Calculated properties

formula & symmetry & theory & density [g/cm³] & cohesive energy [eV/atom] & states at Fermi level [per eV per atom] \\
\hline
nickel beryllium silicide Ni2Be3Si & R-3m & DFT (r2SCAN) & 4.98 & 4.58 & 0.335 \\